Computed values

Q: What does HSE06 give for AsO4P in No. 4?
A: The calculated Eg^dir is 5.90 eV, the density ρ is 3.50 g/cm^3 and the energy above the convex hull of competing phases is 13 meV/atom.

Q: What does HSE06 give for celestine (O4SSr)?
A: The calculated Eg^dir is 8.28 eV.

Q: What does HSE06 give for N3TaTi in No. 161?
A: The calculated Eg^dir is 2.25 eV.

Task: estimate the HSE06 result for α-HNaO.
Answer: calculated Eg^dir 4.92 eV

Q: What does HSE06 give for Cl4NaY in No. 2?
A: The calculated Eg^dir is 5.87 eV.

Q: What does LAK give for GaMg4NaP4 in No. 12?
A: The calculated Eg^dir is 1.61 eV.

Q: What does r2SCAN+rVV10 give for 1T-CCl2Lu2 in No. 164?
A: The calculated Eg^dir is 1.28 eV.

Task: estimate the HSE06 result for As2BaO8Pb2 in No. 166.
Answer: calculated Eg^dir 4.74 eV

Q: What does HSE06 give for BCl2InO3Zn2 in No. 146?
A: The calculated Eg^dir is 4.75 eV.

Task: estimate the HSE06 result for F2GeMgO2 in No. 65.
Answer: calculated Eg^dir 5.73 eV

Q: What does HSE06 give for F12Hg5Sn2 in No. 2?
A: The calculated Eg^dir is 2.77 eV.

Task: estimate the r2SCAN result for BaCeF6 in No. 148.
Answer: calculated Eg^dir 3.14 eV

Task: estimate the HSE06 result for LuOPZn in No. 166.
Answer: calculated Eg^dir 1.82 eV

Q: What does HSE06 give for GaH2N in No. 156?
A: The calculated Eg^dir is 2.91 eV.

Q: What does HSE06 give for CaH6Si in No. 166?
A: The calculated Eg^dir is 3.85 eV.

Task: estimate the HSE06 result for In4SSeTe4 in No. 156.
Answer: calculated Eg^dir 1.30 eV and calculated band gap with SOC 1.02 eV